- Ni<sub>2</sub>ZnZr<sub>2</sub> [No. 71]: DFT-r2SCAN electrons per atom (filled shells, Zr 4d) 3.3, band centre from the Fermi level (filled shells, Zr 4d) -2.16 eV, electrons per atom (filled shells, Ni 3d) 8.8, band centre from the Fermi level (filled shells, Ni 3d) -2.44 eV, electrons per atom (filled shells, Zn 3d) 9.9, band centre from the Fermi level (filled shells, Zn 3d) -7.38 eV
- AlAuSc<sub>2</sub> [No. 123]: DFT-r2SCAN electrons per atom (filled shells, Sc 3d) 1.9, band centre from the Fermi level (filled shells, Sc 3d) -2.13 eV, electrons per atom (filled shells, Au 5d) 9.6, band centre from the Fermi level (filled shells, Au 5d) -5.25 eV, electrons per atom (filled shells, Al 3p) 2.6, band centre from the Fermi level (filled shells, Al 3p) -2.51 eV